wurtzite ZnO with Na on 16.7% of the cation sites and Al on 16.7% of the cation sites (stress-free, one quasi-random Zn32Na8Al8O48 cell) was studied in r2SCAN+rVV10, where its mean Bader charge of Zn equals 1.28 e, its mean Bader charge of Na equals 0.85 e, its mean Bader charge of Al equals 2.56 e and its mean Bader charge of O equals -1.42 e.
Within r2SCAN on r2SCAN+rVV10 geometries, a C atom (in CH3; bonded to 3 H, and to 3 Ru of the surface) of reacted ZnMe2 (split into CH3Zn (on Ru) and CH3 (on Ru)) on pristine Ru(0001) (adsorbed at a surface density of 0.99 × 10¹⁴ per cm²) (remark: other products may be lower) is found to have a Bader charge of C (ground state) of -0.44 e, a Bader charge of C (with the core hole, counting its charge) of -1.20 e and an adsorbate's gain of Bader electrons with the core hole (which overstates the charge transfer) of 0.69.